First-principles data

* intermetallic PdBi in P63/mmc, No. 194: r²SCAN+SOC + Boltzmann transport (remark: the same calculation in r2SCAN missed its lab check) ρ_ph along the a axis at 673 K 31.7 micro-ohm cm, phonon-limited electrical resistivity along c at 673 K 40.3 micro-ohm cm, average electrical resistivity over crystal directions at 673 K, phonon scattering only 34.1 micro-ohm cm
* LuNi2Si2 (lutetium nickel silicide) in I4/mmm, No. 139: PBEsol + Boltzmann transport (remark: the same calculation in r2SCAN missed its lab check) ρ_ph along the a axis at 673 K 44.3 micro-ohm cm, phonon-limited electrical resistivity along c at 673 K 25.2 micro-ohm cm, average electrical resistivity over crystal directions at 673 K, phonon scattering only 35.4 micro-ohm cm
* MoNi3 in Pmmn, with the a axis shorter than b: PBEsol + Boltzmann transport (remark: the same calculation in r2SCAN missed its lab check) ρ_ph along the a axis at 673 K 107 micro-ohm cm, b-axis phonon-limited resistivity at 673 K 23.8 micro-ohm cm, phonon-limited electrical resistivity along c at 673 K 147 micro-ohm cm, average electrical resistivity over crystal directions at 673 K, phonon scattering only 51.5 micro-ohm cm
* delta-Ni2Al3 in P-3m1: PBEsol + Boltzmann transport (remark: the same calculation in r2SCAN missed its lab check) ρ_ph along the a axis at 673 K 11.5 micro-ohm cm, phonon-limited electrical resistivity along c at 673 K 16.3 micro-ohm cm, average electrical resistivity over crystal directions at 673 K, phonon scattering only 12.8 micro-ohm cm